Computed values

Crystal; Case; Theory; Remark; Result
hexagonal La2O3; defect pair of Hf substituting for La and a missing La atom, charge +1, spin 1/2, about C1 symmetry, nucleus: La with 7 O at 2.26 to 2.81 Å, 3.35 Å from the atom with the most spin; PBEsol on HSE06 geometries; a lower, rearranged state exists; net unpaired spin inside the atomic Voronoi polyhedron 0.007 electrons
H-terminated Ge(111) (one H per surface Ge atom); "etch step (*Ge)2Ge(OH)2 + H2O(g) + H2O(g) → (*Ge)Ge(OH)3 + *GeH + H2O(g) (H2O breaking the Ge-Ge back bond, with a second H2O as the proton's relay; once the site has reacted with 1 H2O), 1.25 nm² cell"; transition-state theory on rev-vdW-DF2//r2SCAN+rVV10; r2SCAN+rVV10 missed its lab check on barriers; "log10 of the forward rate constant (s⁻¹) at 25 °C, starting from the adsorbed reactant -16.3; log10 of the forward rate constant (s⁻¹) at 250 °C, starting from the adsorbed reactant -4.2; log10 of the forward rate constant (s⁻¹) at 600 °C, starting from the adsorbed reactant 2.2"